Simulation summary

According to r2SCAN+rVV10, perovskite SrHfO3 with 1 In for Hf and 1 Ta for Hf in 8 formula units (lowest arrangement found, stress-free, space group P-1) (remark: not checked against measurements) has a mean bond length of Sr of 2.685 Å, a shortest bond of Sr of 2.471 Å, an effective coordination number of Sr of 8.2, a largest displacement of Sr from its ideal site of 0.22 Å, a mean bond length of Hf of 2.076 Å and a shortest bond of Hf of 2.039 Å. At the r2SCAN+rVV10 level, polar orthorhombic (Pca21) Hf0.5Zr0.5O2 with Sr on 3.12% of the cation sites and compensating vacancies on 1.56% of the O sites ((001) film at +1% biaxial strain, one quasi-random Zr16Hf15SrO63 cell) shows a mean bond length of Sr of 2.450 Å.